First-principles data

a shorted capacitor of polar (Pca21) Hf0.5Zr0.5O2 (001) between W(110) electrodes, 8 cation planes thick, ordered alloy, bcc W strained to fit the film, single domain, polarization counted from cubic fluorite, with Si in place of all the outermost cations at its top interface by PBEsol on r2SCAN+rVV10 geometries (remark: not checked against measurements; an interface reacted) → average electron barrier of the two contacts, poled up minus poled down -0.51 eV
wurtzite-phase Al0.67Sc0.33N(0001) layer between two molybdenum (110) contacts held at the same potential, 8 cation planes thick, ordered alloy with zigzag chains of the rarer cation, bcc Mo strained to fit the film, abrupt single-domain model, with Sc in place of all the outermost cations at its top interface by LDA on r2SCAN+rVV10 geometries (remark: not checked against measurements; carriers spilled into the film in r2SCAN+rVV10, so barriers and fields reflect a pinned band edge, not the interface) → average electron barrier of the two contacts, poled up minus poled down 0.88 eV
MFM capacitor at V = 0 (film: Pca21 Hf0.5Zr0.5O2 (111), both electrodes: Ru (0001)), 6 cation planes thick, ordered alloy, hcp Ru strained to fit the film, abrupt single-domain model, polarization counted from cubic fluorite, with Mo in place of all the outermost cations and 1 O added for each outermost cation at its top interface by r2SCAN+rVV10 (remark: not checked against measurements; rough, as the potential in the film isn't linear) → average electron barrier of the two contacts, poled up minus poled down -0.14 eV